First-principles data

| compound | system | method | remark | energy relative to bulk wurtzite (P63mc) and isolated H2O at 0 K [meV per cation] | relative energy of the parent bulk structure with respect to wurtzite (P63mc) [meV per cation] |
|---|---|---|---|---|---|
| free-standing rock-salt (Fm-3m) ZnO(100) slab with 8 cation layers | 2×2 slab model with a 36 Å² cross section, 4 H2O added to each of its two faces | LDA on r²SCAN+rVV10 geometries | not checked against measurements | 56.8 | 216.6 |